- underdense amorphous InGaZnO4 of density 5.24 g/cm³, In atom (neighbours O at 2.02, 2.04, 2.12 and 2.13 Å; nearest metal Ga at 3.17 Å; 2.48 Å from the defect) at an O vacancy (charge +2; the missing O was bonded to 1 In, 2 Ga and 1 Zn; nearest metals Ga at 1.9 Å, Ga at 2.0 Å, Zn at 2.1 Å, In at 2.5 Å and Zn at 3.7 Å): HSE06 on r²SCAN geometries (remark: such values missed their lab check, which had only other elements; a learned potential made the glass; includes a lasting rearrangement of the glass) ¹¹⁵In nuclear quadrupole coupling constant (C_Q) -347 MHz, quadrupole asymmetry parameter η 0.26